[DFT (r2SCAN)] Sr2Ca2Cu3GaO9 (Ima2): density of electronic states at εF = 0.16 per eV per atom
[r²SCAN+rVV10] HfLa₃As₄ (Cmmm): avg. Bader vol. (La) = 22.4 Å³, avg. Bader vol. (Hf) = 15.8 Å³, avg. Bader vol. (As) = 32.0 Å³
[DFT (r2SCAN)] PdTaGe (Pnma): shortest Pd–Ge bond length = 2.44 angstrom, shortest Ta–Ge bond length = 2.72 angstrom
[DFT (r2SCAN)] CuCoZrHf (Amm2): net spin moment = 0.00 μB/atom
[r²SCAN+rVV10] C₁₂H₈FeN₄S₂ (C2/c): shortest C–H bond length = 1.08 angstrom, shortest C–N bond length = 1.17 angstrom, minimum C–C interatomic distance = 1.38 angstrom, shortest C–S bond length = 1.64 angstrom, shortest Fe–N bond length = 1.88 angstrom
[r²SCAN+rVV10] CsYBe2Br8 (R-3): mn* parallel to the (001) plane = 2.2 m_0, effective mass of electrons along the crystallographic c axis = 21 m_0
[DFT (r2SCAN)] Sn₂ZnPt₂NiLa₃ (Amm2): La-5d N(EF) per eV per La atom = 0.76, La-4f N(EF) per eV per La atom = 0.10, Ni-3d N(EF) per eV per Ni atom = 0.65, Pt-5d N(EF) per eV per Pt atom = 0.16, Zn-3d N(EF) per eV per Zn atom = 0.012, Sn-5s N(EF) per eV per Sn atom = 0.039
[DFT (r2SCAN)] Au₂RhLa (I4/mmm): density of electronic states at εF = 0.20 per eV per atom
[DFT (r2SCAN)] LiBa2Cu3Sb4 (P-4m2): ε2^inter(3 eV) = 14, ε2^inter(5 eV) = 7.0
[DFT (r2SCAN)] Zr5PtZn4 (P4/mmm): bulk modulus B0 = 124 GPa
[DFT (r2SCAN)] Co₄YSi₆ (I4̄2m): atomic volume = 13.6 Å³/atom
[r²SCAN shifted to the HSE06 gap] neodymium orthoniobate (C2/c): long-wavelength refractive index = 2.08, electronic dielectric constant = 4.32, refractive index at a wavelength of 589 nm = 2.12, birefringence in the long-wavelength limit = 0.091, double refraction for 589 nm light = 0.100, Abbe number = 37
[r²SCAN+rVV10] Cu₂Cs₃I₅ (Pnma): effective mass of holes in the b direction = 10 m_0, mh* along c = 25 m_0, hole mass along the a-axis = 33 m_0
[r²SCAN+U] CaLaFeTiO6 (Pc): ⟨q_Bader⟩(Ca) = 1.61 e, ⟨q_Bader⟩(La) = 2.15 e, ⟨q_Bader⟩(Fe) = 1.92 e, ⟨q_Bader⟩(Ti) = 2.36 e, ⟨q_Bader⟩(O) = -1.34 e
[DFT (r2SCAN)] InZnHf₂ (I4/mmm): heat of formation = -0.20 eV atom⁻¹
[DFT (r2SCAN)] NiMn₂Ge₂ (Pmc2₁): bulk resistivity times mean free path along the axis where the product is largest = 34.6 ×10⁻¹⁶ Ω m²
[DFT (r2SCAN)] GaRu₄Mn₃ (Pmmm): computed band gap = 0.00 eV
[DFT (r2SCAN)] Sn₄Cu₄Hf₃ (I4̄2m): bulk modulus B0 = 104 GPa
[DFT (r2SCAN)] Zn₃IrBa (Imma): Ba-5d N(EF) per eV per Ba atom = 0.74, Ir-5d N(EF) per eV per Ir atom = 0.23, Zn-3d N(EF) per eV per Zn atom = 0.010
[DFT (r2SCAN)] In₄CuBa (Cmcm): ε2^inter(3 eV) = 10, ε2^inter(5 eV) = 4.3
[DFT (r2SCAN)] Ag₂Mg₁₀Sr (Fmmm): width of the hyperbolic frequency range = 0.00 eV, average imaginary part of the interband relative permittivity (800–2500 nm) = 48
[DFT (r2SCAN)] Y2NiIr (Fm-3m): avg. Bader vol. (Y) = 14.6 Å³, avg. Bader vol. (Ni) = 19.9 Å³, avg. Bader vol. (Ir) = 29.3 Å³
[hybrid DFT (HSE06)] SnZn₅Rh₆ (Cmmm): computed band gap = 0.00 eV
[r²SCAN+U+rVV10] InMnCaBr₅ (C2/c): atomic volume = 33.6 Å³/atom